According to r2SCAN+rVV10, Cl3 Hg2 K1 O3 S1 in Cmc2₁, #36 has an electron occupation of the 3p subshell per chlorine atom of 5.6, a chlorine 3p band centre (filled states only, valence band top at zero) of -1.90 eV, an electron occupation of the 2p subshell per oxygen atom of 4.9 and an oxygen 2p band centre (filled states only, valence band top at zero) of -2.85 eV. According to DFT (r2SCAN), Gd1 Mo2 O9 Sb1 in C2/c, #15 has an electron occupation of the 5d subshell per gadolinium atom of 1.1, a gadolinium 5d band centre (filled states only, valence band top at zero) of -3.39 eV, an electron occupation of the 4f subshell per gadolinium atom of 7.0, a gadolinium 4f band centre (filled states only, valence band top at zero) of -2.63 eV, an electron occupation of the 4d subshell per molybdenum atom of 3.4 and a molybdenum 4d band centre (filled states only, valence band top at zero) of -4.26 eV. According to DFT (r2SCAN), Al2 Ga4 Y3 in C2/m, #12 has an electron occupation of the 3p subshell per aluminum atom of 2.2 and a centroid of the occupied Al 3p PDOS (E_F = 0) of -2.80 eV. At the r2SCAN+rVV10 level, B11 H6 N1 O18 in C2/c, #15 shows an electron occupation of the 2p subshell per nitrogen atom of 4.2, a nitrogen 2p band centre (filled states only, valence band top at zero) of -6.43 eV, an electron occupation of the 1s subshell per hydrogen atom of 0.4, a hydrogen 1s band centre (filled states only, valence band top at zero) of -6.42 eV, an electron occupation of the 2p subshell per boron atom of 1.1 and a boron 2p band centre (filled states only, valence band top at zero) of -4.82 eV. At the DFT (r2SCAN) level, Al2 C3 N6 in R3̄c, #167 shows an electron occupation of the 3p subshell per aluminum atom of 1.0, an aluminum 3p band centre (filled states only, valence band top at zero) of -5.72 eV, an electron occupation of the 2p subshell per carbon atom of 1.9, a carbon 2p band centre (filled states only, valence band top at zero) of -5.00 eV, an electron occupation of the 2p subshell per nitrogen atom of 4.0 and a nitrogen 2p band centre (filled states only, valence band top at zero) of -3.80 eV. According to DFT (r2SCAN), La2 S5 Th1 in Pnma, #62 has an electron occupation of the 3p subshell per sulfur atom of 4.6 and a sulfur 3p band centre (filled states only, valence band top at zero) of -1.97 eV. According to DFT (r2SCAN), Ag2 S1 Sr6 in P2₁/c, #14 has an electron occupation of the 4d subshell per silver atom of 9.9, a centroid of the occupied Ag 4d PDOS (E_F = 0) of -4.91 eV, an electron occupation of the 3p subshell per sulfur atom of 5.5 and a centroid of the occupied S 3p PDOS (E_F = 0) of -4.23 eV. According to r2SCAN+rVV10, Cs2RbInP2 in Ibam has an electron occupation of the 5p subshell per indium atom of 1.8, an electron occupation of the 3p subshell per phosphorus atom of 4.4 and a phosphorus 3p band centre (filled states only, valence band top at zero) of -1.10 eV.